Calculated properties

With r2SCAN+rVV10, we obtain for La2Th2O7 (Fd-3m) a B_0 of 136 GPa.

With r2SCAN+rVV10, we obtain for bismuth sulfide (C2/m, No. 12) a density of 6.69 g/cm^3, a signed distance to the hull of all other phases (positive above) of 68 meV per atom and a cohesive energy (E_coh) of 3.25 eV atom⁻¹. Measurements on Bi2S3 (Pnma) find a cohesive energy of 2.89 eV per atom (heats of formation). Measurements on Bi2S3 (bismuthinite, Pnma) find a density of 6.8 g/cm³.

Calculations on Mg2ZnTeO6 (Pna21, No. 33) (ion: Mn2+, site: Zn) with r2SCAN+U, scaled to measurement yield a r²SCAN+U emission energy E_em of Mn²⁺ of 2.21 eV.

Calculations on Li3Zn4NbSe4S4 (P-4) with DFT-r2SCAN yield a B_0 of 45 GPa.

With DFT-r2SCAN, we obtain for Mg3Ti2H (P63/mmc, No. 194) (non-spin-polarized) a mean atomic volume of 16.9 A^3/atom.

With DFT-r2SCAN, we obtain for the (100) surface of FeRh2Cu (Fm-3m) a surface energy per unit area of 2.30 J/m^2.

With DFT-r2SCAN, we obtain for the (001) surface of Y2ThNi2 (Immm) (no spin) a surface energy per unit area of 1.15 J/m^2.

With DFT-r2SCAN, we obtain for Pd2VO6 (P42/mnm, No. 136) a modulus of rigidity (G) of 86 GPa and an elastic modulus of 229 GPa.

With DFT-r2SCAN, we obtain for the (221) surface plane of TaW2Mo (C2/m, No. 12) an E_vac − E_F of 4.73 eV.

With DFT-r2SCAN, we obtain for Rb4NaSnWO3F9 (R3m, No. 160) a heat of formation of -2.87 eV atom⁻¹.

With DFT-r2SCAN, we obtain for the (0001) surface plane of NaBeN (P63/mmc, No. 194) a surface energy per unit area of 0.98 J/m^2.

With DFT-r2SCAN, we obtain for TiNb2Co2NiSi3 (P21/c, No. 14) a net magnetic moment μ of 0.00 μB/atom.

With DFT-r2SCAN, we obtain for MgTi3CN3 (Pm-3m, No. 221) a B_0 of 263 GPa.

Calculations on MgZnGaS3Cl (P21/m, No. 11) with DFT-HSE06 yield a net magnetic moment μ of 0.00 μB/atom.

Calculations on AuRhS2 (R-3m, No. 166) (gap: HSE06, wavelength: 589, thickness: 500) with an independent-particle absorption spectrum (r2SCAN+rVV10, shifted to HSE06's gap) yield a computed optical absorption edge minus bandgap of 0.73 eV, a refractive index n (λ = 589 nm) of 3.86 and a birefringence (λ = 589 nm) of 0.526.

Calculations on gallium(II) sulfide (R-3m, No. 166) with DFT-r2SCAN yield a modulus of rigidity (G) of 17 GPa and an elastic modulus of 42 GPa.

Calculations on Al4Sn3Ta3S20 (P1) with DFT-r2SCAN yield a mean atomic volume of 21.7 A^3/atom.

Calculations on the (001) surface plane of Hf3Sn2O8 (P21/c, No. 14) with DFT-r2SCAN yield a surface energy per unit area of 1.15 J/m^2.

With DFT-r2SCAN, we obtain for La6PaO12 (R-3, No. 148) a weighted surface energy of the Wulff shape of 0.73 J/m^2, an area fraction of the dominant facet family in the Wulff shape of 66 %, a degree of flatness of the equilibrium particle shape of 1.12, an elongation of the Wulff shape of 1, a sphericity of the equilibrium crystal shape of 0.87 and a formation energy E_f of 5 nm NPs of -3.561 eV atom⁻¹.

With DFT-r2SCAN, we obtain for the (11-1) surface of CdUO4 (P21/c) an ionisation energy of 6.46 eV.

With DFT-r2SCAN, we obtain for Ag11Mo(PO4)4 (I-4, No. 82) (remark: the magnetic order is undecided) a net magnetic moment μ of 0.12 μB/atom.

With DFT-r2SCAN, we obtain for CaTi3O7 (Pnma, No. 62) a heat of formation of -3.29 eV atom⁻¹.

Calculations on Tl3Hf7TaSb4S24 (P312) with DFT-r2SCAN yield a density of 4.90 g/cm^3 and a cohesive energy (E_coh) of 4.78 eV atom⁻¹.

With DFT-r2SCAN, we obtain for Zr4TiZnSb2 (I4/mcm, No. 140) a net magnetic moment μ of 0.00 μB/atom.